DFT results

HISS run on near-interface indium dangling bond (backed by two phosphorus atoms and one oxygen atom) in a stack of HfO2 on indium-terminated InP(001), 0.9 Å into the InP from interface 2, the lower cation-terminated (001) face of InP against HfO2, total charge +1, reaction: In-H + H on an anion → bare In + H2 (remark: one path at one site in one model; not checked against measurements) finished: forward barrier = 0.12 eV, reverse barrier = 0.79 eV, reaction energy (final less initial state) = -0.67 eV
HISS run on non-defect In-O bond near the interface of a-InGaZnO4 covered by a-Al2O3, 2.0 Å into the amorphous InGaZnO4 from interface 1, total charge 0, reaction: In-O + H2 → In-H + H-O (remark: one path at one site in one model; the bonds that change differ from those named; an end point may not be fully relaxed; not checked against measurements) finished: forward barrier = 0.80 eV, reverse barrier = 1.61 eV, reaction energy (final less initial state) = -0.81 eV
HISS run on Si2=N• dangling bond near the Si4O5N2/Si(001) interface, 3.7 Å into the amorphous Si4O5N2 from interface 2, total charge 0, reaction: N-H + H′2 → N-H′ + HH′ (remark: one path at one site in one model; not checked against measurements) finished: forward barrier = 3.58 eV, reverse barrier = 3.44 eV, reaction energy (final less initial state) = 0.14 eV
r2SCAN+rVV10 run on SiO2 layer on Si(001), Si dangling bond (backed by three Si, a model of the Pb1 centre) near the interface, 0.6 Å into the Si from interface 2, total charge 0, reaction: Si-H + H′2 → Si-H′ + HH′ (remark: one path at one site in one model; the same calculation in HSE06 missed its lab check) finished: forward barrier = 2.50 eV, reverse barrier = 2.69 eV, reaction energy (final less initial state) = -0.19 eV
HISS run on O vacancy in the vicinity of the a-SiO2/a-HfO2 interface, 5.4 Å into the amorphous SiO2 from interface 1, total charge 0, reaction: Si-Si + H2 → Si-H + H-Si (remark: one path at one site in one model; not checked against measurements) finished: forward barrier = 3.51 eV
HISS run on O vacancy in the vicinity of the a-In3GaZn2O8/a-HfO2 interface, 2.9 Å into the amorphous In3GaZn2O8 from interface 1, total charge +1, reaction: H in the O vacancy → the vacancy + H on a nearby anion (remark: one path at one site in one model; not checked against measurements) finished: forward barrier = 1.40 eV
LC-ωPBE run on O3≡Si• dangling bond near the SiO2/Si0.75Ge0.25(110) interface, with the Si0.75Ge0.25 pseudomorphically strained to Si, 4.3 Å into the amorphous SiO2 from interface 2, total charge 0, reaction: Si• + HF → Si-F + H (remark: one path at one site in one model; not checked against measurements) finished: forward barrier = 0.78 eV, reverse barrier = 1.79 eV, reaction energy (final less initial state) = -1.01 eV
HSE06 run on O vacancy in the vicinity of the a-InGaZn4O7/a-HfO2 interface, 0.9 Å into the amorphous InGaZn4O7 from interface 2, total charge 0, reaction: the O vacancy + H2 → 2 H on its cations (remark: one path at one site in one model; an end point may not be fully relaxed; more than one step, with one saddle converged; not checked against measurements) finished: forward barrier = 0.43 eV, reverse barrier = 0.84 eV
RPBE run on C dangling bond back-bonded to three Si atoms near the Al2O3/4H-SiC(0001) interface, 1.0 Å into the 4H-SiC from interface 2, the C face, (000-1), of 4H-SiC against Al2O3, total charge 0, reaction: among the atoms of C• + H2, a step that breaks C-H and Al-H and forms C-H, Al-H and Al-H (remark: one path at one site in one model; a more direct path may be much lower; an end point may not be fully relaxed; more than one step, with one saddle converged; the path dips below its start; the same calculation in HSE06 missed its lab check) finished: forward barrier = 0.29 eV
r2SCAN run on non-defect O atom near the interface of a-InGa3Zn2O8 with an a-HfO2 overlayer, 3.0 Å into the amorphous HfO2 from interface 2, total charge +1, reaction: O-H → H on another O, sought towards the channel's middle (remark: one path at one site in one model; not checked against measurements) finished: forward barrier = 1.31 eV, reverse barrier = 1.19 eV, reaction energy (final less initial state) = 0.13 eV
HISS run on O vacancy in the vicinity of the a-SiO2/a-ZrO2 interface, 2.0 Å into the amorphous ZrO2 from interface 1, total charge +1, reaction: H in the O vacancy → the vacancy + H on a nearby anion (remark: one path at one site in one model; not checked against measurements) finished: forward barrier = 3.01 eV
r2SCAN run on a regular O atom near the interface of amorphous Al2O3 on ZnO(11-20), 3.5 Å into the amorphous Al2O3 from interface 2, total charge +1, reaction: O-H → H on another O, sought towards the channel's middle (remark: one path at one site in one model; the bonds that change differ from those named; not checked against measurements) finished: forward barrier = 0.29 eV, reverse barrier = 0.86 eV, reaction energy (final less initial state) = -0.57 eV
HSE06 run on regular Si-N bond near the interface of nitrided SiO2 on 4H-SiC(11-20), 0.8 Å into the 4H-SiC from interface 1, total charge 0, reaction: among the atoms of Si-N + HF, a step that breaks F-H and forms Si-F and N-H (remark: one path at one site in one model; a more direct path may be much lower; not checked against measurements) finished: forward barrier = 1.57 eV, reverse barrier = 1.08 eV
HSE06 run on a Si dangling bond (backed by two Si and one O) near the interface of HfO2/SiO2 on Si(001), 0.5 Å into the Si from interface 4, the lower (001) face of Si against SiO2, total charge -1, reaction: Si-H + H in a bond of the channel → bare Si + H2 (remark: one path at one site in one model; the bonds that change differ from those named; this method missed its lab check) finished: forward barrier = 1.52 eV
HSE06 run on non-defect O atom near the interface of a-InGa3Zn2O8 with an a-Al2O3 overlayer, 1.6 Å into the amorphous InGa3Zn2O8 from interface 2, total charge +1, reaction: O-H → H on another O, sought towards the channel's middle (remark: one path at one site in one model; not checked against measurements) finished: forward barrier = 0.60 eV
HISS run on O vacancy in the vicinity of the a-In3GaZn2O8/a-Al2O3 interface, 2.4 Å into the amorphous In3GaZn2O8 from interface 2, total charge +2, reaction: H in the O vacancy + H on a nearby anion → the vacancy + H2 (remark: one path at one site in one model; not checked against measurements) finished: forward barrier = 1.28 eV, reverse barrier = 0.48 eV, reaction energy (final less initial state) = 0.80 eV
HISS run on an O vacancy near the interface of amorphous SiO2 on β-Ga2O3(010), 0.8 Å into the β-Ga2O3 from interface 1, total charge +1, reaction: H in the O vacancy → the vacancy + H on a nearby anion (remark: one path at one site in one model; may include a change elsewhere in the stack; not checked against measurements) finished: forward barrier = 1.99 eV
HSE06 run on near-interface Si dangling bond backed by three Si, HfO2 on Si(001), 0.7 Å into the Si from interface 2, the lower (001) face of Si against HfO2, total charge 0, reaction: Si• + HCl → Si-Cl + H (remark: one path at one site in one model; the bonds that change differ from those named; the released atom ends up bonded, not free; an end point may not be fully relaxed; not checked against measurements) finished: forward barrier = 0.14 eV
r2SCAN run on non-defect In-O bond near the interface of a-InGaZnO4 covered by a-SiO2, 1.8 Å into the amorphous InGaZnO4 from interface 1, total charge 0, reaction: In-O + H2 → In-H + H-O (remark: one path at one site in one model; not checked against measurements) finished: forward barrier = 0.26 eV, reverse barrier = 0.06 eV, reaction energy (final less initial state) = 0.20 eV
LC-ωPBE run on an N dangling bond (backed by two Ga and one Al) near the interface of Al2O3 on Al0.25Ga0.75N(0001), 1.1 Å into the Al0.25Ga0.75N from interface 2, the N face, (000-1), of Al0.25Ga0.75N against Al2O3, total charge 0, reaction: N• + H2 → N-H + H (remark: one path at one site in one model; the start was held apart, and is no minimum; a doubtful saddle; no saddle lies above both ends; not checked against measurements) finished: forward barrier = 0.00 eV
HSE06 run on near-interface oxygen vacancy in the Al2O3/As-terminated In0.5Ga0.5As(001) stack, 1.8 Å into the amorphous Al2O3 from interface 1, the upper As-terminated (001) face of In0.5Ga0.5As against Al2O3, total charge +1, reaction: H in the O vacancy → the vacancy + H on a nearby anion (remark: one path at one site in one model; an end point may not be fully relaxed; may include a change elsewhere in the stack; more than one step, with one saddle converged; not checked against measurements) finished: forward barrier = 1.28 eV
HISS run on O vacancy near the o-Hf0.5Zr0.5O2(100)/a-SiO2 interface, 1.8 Å into the amorphous SiO2 from interface 1, total charge 0, reaction: Si-Si + H2O → Si-OH + H-Si (remark: one path at one site in one model; not checked against measurements) finished: forward barrier = 2.31 eV, reverse barrier = 2.06 eV, reaction energy (final less initial state) = 0.25 eV
HISS run on three-coordinated Ge defect (2 × Ge, 1 × O neighbors) near the interface of Ge(001) with GeO2, 0.9 Å into the Ge from interface 1, total charge 0, reaction: Ge-H → H in one of that atom's back bonds (remark: one path at one site in one model; the bonds that change differ from those named; not checked against measurements) finished: forward barrier = 1.62 eV, reverse barrier = 0.70 eV, reaction energy (final less initial state) = 0.92 eV
HSE06 run on near-interface Si dangling bond backed by three Si, Al2O3 on Si(001), 0.5 Å into the Si from interface 2, the lower (001) face of Si against Al2O3, total charge 0, reaction: Si• + H2 → Si-H + H (remark: one path at one site in one model; the released atom ends up bonded, not free; this method missed its lab check) finished: forward barrier = 1.02 eV, reverse barrier = 1.00 eV, reaction energy (final less initial state) = 0.01 eV
RPBE run on a regular In-O bond near the interface of amorphous Al2O3 on amorphous InGaZn4O7, 2.0 Å into the amorphous InGaZn4O7 from interface 2, total charge 0, reaction: In-O + H2 → In-H + H-O (remark: one path at one site in one model; not checked against measurements) finished: forward barrier = 0.96 eV, reverse barrier = 0.39 eV, reaction energy (final less initial state) = 0.57 eV
HSE06 run on O vacancy in the vicinity of the a-SiO2/a-La2O3 interface, 6.1 Å into the amorphous La2O3 from interface 1, total charge +1, reaction: H in the O vacancy → the vacancy + H on a nearby anion (remark: one path at one site in one model; may include a change elsewhere in the stack; a lower spin state wasn't relaxed; not checked against measurements) finished: forward barrier = 2.32 eV, reverse barrier = 0.71 eV, reaction energy (final less initial state) = 1.61 eV
HSE06 run on O vacancy near the o-Hf0.5Zr0.5O2(100)/a-Al2O3 interface, 0.0 Å into the amorphous Al2O3 from interface 1, total charge 0, reaction: among the atoms of the O vacancy + H2, a step that breaks Al-H and Al-H and forms Zr-H and Hf-H (remark: one path at one site in one model; a more direct path may be much lower; a higher saddle may be missing; more than one step, with one saddle converged; not checked against measurements) finished: forward barrier = 1.08 eV
HISS run on dangling-bond center on nitrogen bonded to two silicon atoms in the interfacial region of SiO2 on Si3N4, 4.9 Å into the amorphous Si3N4 from interface 1, total charge 0, reaction: N-H → bare N + H on a nearby anion (remark: one path at one site in one model; not checked against measurements) finished: forward barrier = 2.27 eV, reverse barrier = 0.44 eV, reaction energy (final less initial state) = 1.83 eV
r2SCAN run on Si dangling bond back-bonded to two N and one O near the Si2N2O/Si(001) interface, 3.5 Å into the amorphous Si2N2O from interface 1, total charge 0, reaction: Si-H + H′2 → Si-H′ + HH′ (remark: one path at one site in one model; not checked against measurements) finished: forward barrier = 1.94 eV, reverse barrier = 2.55 eV, reaction energy (final less initial state) = -0.62 eV
HISS run on an S vacancy near the interface of amorphous Al2O3 on monolayer MoS2, 1.5 Å into the monolayer MoS2 from interface 1, total charge 0, reaction: the S vacancy + H2 → 2 H on its cations (remark: one path at one site in one model; a lower spin state wasn't relaxed; not checked against measurements) finished: forward barrier = 0.39 eV, reverse barrier = 0.91 eV
HISS run on an As dangling bond (backed by two Ga) near the interface of Al2O3 on As-terminated GaAs(001), 0.7 Å into the GaAs from interface 1, the upper As-terminated (001) face of GaAs against Al2O3, total charge +1, reaction: As-H + H in a bond of the channel → bare As + H2 (remark: one path at one site in one model; the bonds that change differ from those named; an end point may not be fully relaxed; more than one step, with one saddle converged; the path dips below its start; the reactants have a lower arrangement; not checked against measurements) finished: forward barrier = 0.85 eV
HISS run on O vacancy in the vicinity of the a-Al2O3/a-ZrO2 interface, 5.4 Å into the amorphous ZrO2 from interface 1, total charge +1, reaction: H in the O vacancy → the vacancy + H on a nearby anion (remark: one path at one site in one model; not checked against measurements) finished: forward barrier = 2.34 eV, reverse barrier = 0.20 eV, reaction energy (final less initial state) = 2.14 eV